Relaxed structures from a DFT study of CH3O adsorbed on Mo(321) precovered with 7.2 Cl per nm²

They can include metastable forms and reference structures, such as a clean host or a free molecule. Learned potentials proposed many of the starting structures, and made any amorphous part.

A slab (CCl8H3Mo66O), relaxed in rev-vdW-DF2 with the first 30 atoms held:
79
Lattice="9.9571 0 0 -1.9914 11.1768 0 0 0 25" pbc="T T F"
Mo 0 0 6
Mo 7.966 1.863 6
Mo 5.974 3.726 6
Mo 3.983 5.588 6
Mo 1.991 7.451 6
Mo 0 9.314 6
Mo 2.987 0.532 6.841
Mo 0.996 2.395 6.841
Mo 8.961 4.258 6.841
Mo 6.97 6.121 6.841
Mo 4.978 7.983 6.841
Mo 2.987 9.846 6.841
Mo 5.974 1.065 7.683
Mo 3.983 2.927 7.683
Mo 1.991 4.79 7.683
Mo 0 6.653 7.683
Mo 7.966 8.516 7.683
Mo 5.974 10.379 7.683
Mo 8.961 1.597 8.525
Mo 6.97 3.46 8.525
Mo 4.978 5.322 8.525
Mo 2.987 7.185 8.525
Mo 0.996 9.048 8.525
Mo -0.996 10.911 8.525
Mo 3.983 0.266 9.366
Mo 1.991 2.129 9.366
Mo 0 3.992 9.366
Mo 7.966 5.854 9.366
Mo 5.974 7.717 9.366
Mo 3.983 9.58 9.366
Mo 6.981 0.812 10.217
Mo 4.998 2.678 10.214
Mo 3.007 4.543 10.227
Mo 1.022 6.388 10.206
Mo -0.979 8.257 10.232
Mo 6.991 10.112 10.203
Mo 0.046 1.297 11.054
Mo 8.007 3.175 11.07
Mo 6.015 5.027 11.076
Mo 4.021 6.898 11.086
Mo 2.033 8.754 11.06
Mo 0.038 10.628 11.066
Mo 4.992 0.018 11.843
Mo 2.996 1.867 11.875
Mo 1.026 3.734 11.867
Mo -0.987 5.588 11.899
Mo 6.989 7.462 11.855
Mo 4.981 9.32 11.898
Mo 7.969 0.446 12.693
Mo 0.01 7.912 12.705
Mo 5.995 2.291 12.795
Mo 4.024 4.17 12.784
Mo 1.971 6.063 12.815
Mo 7.941 9.767 12.821
Mo 0.989 1.185 13.499
Mo 8.96 2.869 13.459
Mo 6.992 4.935 13.5
Mo 5.003 6.654 13.473
Mo 2.971 8.689 13.496
Mo 1.007 10.337 13.471
Mo 4.007 1.551 14.286
Mo 1.838 3.406 14.303
Mo 0.004 5.292 14.351
Mo 7.9 7.145 14.363
Mo 5.984 9.023 14.354
Mo 3.921 10.893 14.417
Cl 7.115 3.074 15.125
Cl 3.056 6.866 15.111
Cl -0.908 10.528 15.139
Cl 3.969 3.762 15.48
O 5.34 10.363 15.779
Cl -0.255 7.053 16.045
Cl 4.706 0.555 16.421
Cl 0.704 3.971 16.385
Cl 6.583 7.704 16.376
H 8.562 0.638 16.609
C 5.939 10.97 16.928
H 6.552 10.219 17.445
H 7.137 0.154 17.596

A slab (CCl8H3Mo66O), relaxed in rev-vdW-DF2 with the first 30 atoms held:
79
Lattice="9.9571 0 0 -1.9914 11.1768 0 0 0 25" pbc="T T F"
Mo 0 0 6
Mo 7.966 1.863 6
Mo 5.974 3.726 6
Mo 3.983 5.588 6
Mo 1.991 7.451 6
Mo 0 9.314 6
Mo 2.987 0.532 6.841
Mo 0.996 2.395 6.841
Mo 8.961 4.258 6.841
Mo 6.97 6.121 6.841
Mo 4.978 7.983 6.841
Mo 2.987 9.846 6.841
Mo 5.974 1.065 7.683
Mo 3.983 2.927 7.683
Mo 1.991 4.79 7.683
Mo 0 6.653 7.683
Mo 7.966 8.516 7.683
Mo 5.974 10.379 7.683
Mo 8.961 1.597 8.525
Mo 6.97 3.46 8.525
Mo 4.978 5.322 8.525
Mo 2.987 7.185 8.525
Mo 0.996 9.048 8.525
Mo -0.996 10.911 8.525
Mo 3.983 0.266 9.366
Mo 1.991 2.129 9.366
Mo 0 3.992 9.366
Mo 7.966 5.854 9.366
Mo 5.974 7.717 9.366
Mo 3.983 9.58 9.366
Mo 6.988 0.803 10.222
Mo 5 2.663 10.201
Mo 3 4.531 10.223
Mo 1.014 6.4 10.214
Mo -0.977 8.27 10.23
Mo 6.994 10.11 10.204
Mo 0.045 1.304 11.066
Mo 8.011 3.175 11.065
Mo 6.024 5.026 11.053
Mo 4.029 6.904 11.064
Mo 2.019 8.759 11.082
Mo 0.024 10.615 11.083
Mo 4.988 0.003 11.829
Mo 2.993 1.838 11.915
Mo 1.015 3.746 11.857
Mo -0.978 5.587 11.871
Mo 7.006 7.469 11.882
Mo 5.006 9.305 11.883
Mo 7.978 0.457 12.698
Mo 4 4.175 12.696
Mo 5.97 2.312 12.798
Mo 2.022 6.021 12.795
Mo 0.06 7.906 12.794
Mo 7.948 9.796 12.825
Mo 0.975 1.244 13.509
Mo 8.969 2.885 13.48
Mo 6.975 4.908 13.501
Mo 4.995 6.598 13.463
Mo 3.036 8.599 13.464
Mo 1.041 10.352 13.612
Mo 3.968 1.6 14.265
Mo 0.013 5.292 14.285
Mo 7.836 7.118 14.298
Mo 3.928 10.815 14.288
Mo 1.952 3.437 14.426
Mo 5.938 9.054 14.385
Cl 7.056 3.066 15.13
Cl 3.152 6.78 15.136
Cl -1.03 10.585 15.12
Cl 0.003 7.484 15.51
O 2.138 11.047 15.493
Cl 3.605 2.962 16.237
Cl 5.349 10.654 16.243
Cl 0.646 4.228 16.395
Cl 6.724 7.74 16.373
C 1.911 10.801 16.897
H 2.028 9.723 17.084
H 0.895 11.125 17.16
H 4.638 0.19 17.485

A slab (CCl8H3Mo66O), relaxed in rev-vdW-DF2 with the first 30 atoms held:
79
Lattice="9.9571 0 0 -1.9914 11.1768 0 0 0 25" pbc="T T F"
Mo 0 0 6
Mo 7.966 1.863 6
Mo 5.974 3.726 6
Mo 3.983 5.588 6
Mo 1.991 7.451 6
Mo 0 9.314 6
Mo 2.987 0.532 6.841
Mo 0.996 2.395 6.841
Mo 8.961 4.258 6.841
Mo 6.97 6.121 6.841
Mo 4.978 7.983 6.841
Mo 2.987 9.846 6.841
Mo 5.974 1.065 7.683
Mo 3.983 2.927 7.683
Mo 1.991 4.79 7.683
Mo 0 6.653 7.683
Mo 7.966 8.516 7.683
Mo 5.974 10.379 7.683
Mo 8.961 1.597 8.525
Mo 6.97 3.46 8.525
Mo 4.978 5.322 8.525
Mo 2.987 7.185 8.525
Mo 0.996 9.048 8.525
Mo -0.996 10.911 8.525
Mo 3.983 0.266 9.366
Mo 1.991 2.129 9.366
Mo 0 3.992 9.366
Mo 7.966 5.854 9.366
Mo 5.974 7.717 9.366
Mo 3.983 9.58 9.366
Mo 6.993 0.801 10.203
Mo 4.991 2.677 10.229
Mo 3.012 4.527 10.204
Mo 1.012 6.401 10.229
Mo -0.972 8.252 10.207
Mo 6.981 10.124 10.231
Mo 0.036 1.314 11.074
Mo 8.009 3.166 11.059
Mo 6.012 5.04 11.077
Mo 4.031 6.892 11.067
Mo 2.029 8.77 11.071
Mo 0.042 10.615 11.058
Mo 4.985 0.002 11.881
Mo 2.995 1.876 11.856
Mo 1.011 3.723 11.891
Mo -0.981 5.604 11.858
Mo 6.984 7.444 11.897
Mo 4.988 9.334 11.863
Mo 5.976 2.315 12.704
Mo 2.005 6.049 12.697
Mo 7.974 9.762 12.704
Mo 7.928 0.463 12.82
Mo 3.962 4.183 12.821
Mo -0.016 7.911 12.818
Mo 1 1.024 13.463
Mo 8.954 3.065 13.493
Mo 6.976 4.752 13.472
Mo 4.976 6.808 13.513
Mo 2.995 8.486 13.467
Mo 1.003 10.523 13.5
Mo 1.976 3.457 14.325
Mo -0.065 5.266 14.35
Mo 7.961 7.162 14.342
Mo 3.917 1.534 14.369
Mo 5.949 9.004 14.378
Mo 3.991 10.894 14.365
Cl 9.027 1.221 15.108
Cl 5.055 4.943 15.113
Cl 1.102 8.684 15.135
O 4.916 9.895 15.909
Cl 1.719 5.196 16.053
Cl 7.645 8.805 16.146
Cl 5.585 1.336 16.165
Cl 2.47 2.056 16.309
Cl 8.485 5.719 16.318
H 3.748 8.488 16.915
C 4.416 9.341 17.129
H 5.268 8.999 17.735
H 3.862 10.12 17.671

A slab (CCl8H3Mo66O), relaxed in rev-vdW-DF2 with the first 30 atoms held:
79
Lattice="9.9571 0 0 -1.9914 11.1768 0 0 0 25" pbc="T T F"
Mo 0 0 6
Mo 7.966 1.863 6
Mo 5.974 3.726 6
Mo 3.983 5.588 6
Mo 1.991 7.451 6
Mo 0 9.314 6
Mo 2.987 0.532 6.841
Mo 0.996 2.395 6.841
Mo 8.961 4.258 6.841
Mo 6.97 6.121 6.841
Mo 4.978 7.983 6.841
Mo 2.987 9.846 6.841
Mo 5.974 1.065 7.683
Mo 3.983 2.927 7.683
Mo 1.991 4.79 7.683
Mo 0 6.653 7.683
Mo 7.966 8.516 7.683
Mo 5.974 10.379 7.683
Mo 8.961 1.597 8.525
Mo 6.97 3.46 8.525
Mo 4.978 5.322 8.525
Mo 2.987 7.185 8.525
Mo 0.996 9.048 8.525
Mo -0.996 10.911 8.525
Mo 3.983 0.266 9.366
Mo 1.991 2.129 9.366
Mo 0 3.992 9.366
Mo 7.966 5.854 9.366
Mo 5.974 7.717 9.366
Mo 3.983 9.58 9.366
Mo 6.993 0.801 10.203
Mo 4.99 2.677 10.228
Mo 3.012 4.527 10.204
Mo 1.012 6.401 10.229
Mo -0.972 8.252 10.207
Mo 6.981 10.124 10.232
Mo 0.036 1.314 11.074
Mo 8.01 3.166 11.059
Mo 6.012 5.039 11.077
Mo 4.031 6.892 11.067
Mo 2.029 8.77 11.071
Mo 0.042 10.615 11.058
Mo 4.985 0.002 11.881
Mo 2.996 1.876 11.855
Mo 1.011 3.723 11.892
Mo -0.98 5.604 11.858
Mo 6.984 7.444 11.897
Mo 4.988 9.334 11.862
Mo 5.977 2.314 12.703
Mo 2.005 6.049 12.697
Mo 7.974 9.762 12.704
Mo 7.929 0.463 12.821
Mo 3.962 4.183 12.82
Mo -0.016 7.911 12.818
Mo 1 1.024 13.463
Mo 8.954 3.065 13.493
Mo 6.976 4.752 13.472
Mo 4.976 6.808 13.513
Mo 2.996 8.486 13.467
Mo 1.004 10.523 13.5
Mo 1.978 3.457 14.325
Mo 7.963 7.161 14.343
Mo 3.916 1.534 14.369
Mo -0.065 5.266 14.351
Mo 5.95 9.004 14.377
Mo 3.989 10.893 14.364
Cl 9.028 1.222 15.109
Cl 5.055 4.943 15.113
Cl 1.103 8.685 15.136
O 4.914 9.894 15.908
Cl 1.72 5.195 16.053
Cl 7.644 8.804 16.146
Cl 5.584 1.334 16.166
Cl 2.47 2.054 16.31
Cl 8.485 5.718 16.319
H 3.78 8.449 16.901
C 4.408 9.329 17.122
H 3.81 10.089 17.643
H 5.259 9.029 17.75

A slab (Cl8Mo66), relaxed in rev-vdW-DF2 with the first 30 atoms held:
74
Lattice="9.9571 0 0 -1.9914 11.1768 0 0 0 25" pbc="T T F"
Mo 0 0 6
Mo 7.966 1.863 6
Mo 5.974 3.726 6
Mo 3.983 5.588 6
Mo 1.991 7.451 6
Mo 0 9.314 6
Mo 2.987 0.532 6.841
Mo 0.996 2.395 6.841
Mo 8.961 4.258 6.841
Mo 6.97 6.121 6.841
Mo 4.978 7.983 6.841
Mo 2.987 9.846 6.841
Mo 5.974 1.065 7.683
Mo 3.983 2.927 7.683
Mo 1.991 4.79 7.683
Mo 0 6.653 7.683
Mo 7.966 8.516 7.683
Mo 5.974 10.379 7.683
Mo 8.961 1.597 8.525
Mo 6.97 3.46 8.525
Mo 4.978 5.322 8.525
Mo 2.987 7.185 8.525
Mo 0.996 9.048 8.525
Mo -0.996 10.911 8.525
Mo 3.983 0.266 9.366
Mo 1.991 2.129 9.366
Mo 0 3.992 9.366
Mo 7.966 5.854 9.366
Mo 5.974 7.717 9.366
Mo 3.983 9.58 9.366
Mo 6.983 0.821 10.22
Mo 5.002 2.66 10.209
Mo 2.998 4.534 10.234
Mo 1.015 6.386 10.208
Mo -0.983 8.264 10.226
Mo 6.998 10.121 10.199
Mo 0.049 1.308 11.061
Mo 8.005 3.179 11.083
Mo 6.018 5.029 11.067
Mo 4.015 6.895 11.062
Mo 2.028 8.751 11.057
Mo 0.045 10.635 11.078
Mo 4.988 9.301 11.828
Mo 5.013 0.008 11.882
Mo 3.008 1.858 11.905
Mo 1.008 3.738 11.864
Mo -0.987 5.591 11.907
Mo 6.982 7.48 11.861
Mo 7.987 0.446 12.707
Mo 3.993 4.178 12.713
Mo -0.001 7.911 12.706
Mo 5.954 2.344 12.834
Mo 1.967 6.041 12.831
Mo 7.958 9.785 12.807
Mo 1.006 1.205 13.503
Mo 8.965 2.893 13.475
Mo 6.963 4.96 13.512
Mo 4.975 6.623 13.46
Mo 2.975 8.637 13.477
Mo 0.997 10.347 13.481
Mo -0.013 5.325 14.34
Mo 5.913 9.043 14.288
Mo 4.037 10.802 14.27
Mo 4.01 1.57 14.367
Mo 1.941 3.393 14.372
Mo 7.909 7.177 14.385
Cl 7.036 3.114 15.113
Cl 3.07 6.812 15.124
Cl -0.9 10.555 15.147
Cl 3.625 3.205 16.142
Cl -0.32 6.997 16.108
Cl 5.142 0.385 16.34
Cl 0.503 3.904 16.308
Cl 6.627 8.147 16.378
